Simulation summary

compound	symmetry	case	theory	remark	result
alpha-Al2O3	R-3c	cobalt-on-aluminum substitution, charge -1, 3 unpaired electrons	DFT (r2SCAN)	-	distance from Co to O (the 3 nearest O) 1.96 Å; stretching force constant between Co and O (the 3 nearest O) 7.8 eV/Å²; distance from Co to O (the 4th to 6th nearest O) 2.14 Å; stretching force constant between Co and O (the 4th to 6th nearest O) 2.3 eV/Å²
ZnInGaO4	R3m	Co on In's site, ordered model, neutral	DFT (PBEsol)	its small supercell probably lowers the symmetry	distance from Co to O (the 4 nearest O) 1.98 Å; stretching force constant between Co and O (the 4 nearest O) 3.3 eV/Å²; distance from Co to O (the 5th to 6th nearest O) 1.98 Å; stretching force constant between Co and O (the 5th to 6th nearest O) 2.8 eV/Å²